Simulation summary

1. diamond-cubic Ge in Fd-3m, Sb on Ge's site next to a vacancy of Ge, at the measured lattice, charge 0, spin 1/2, about Cs symmetry, nucleus: Ge with 4 Ge at 2.45 to 2.46 Å, 4.09 Å from the atom with the most spin, mean of 2 alike: PBEsol on HSE06 geometries (remark: another electronic state than HSE06's; the isotropic part lacks core polarization) isotropic ⁷³Ge hyperfine coupling a -0.81 MHz, axial ⁷³Ge hyperfine coupling b (A∥ = a + 2b) 0.05 MHz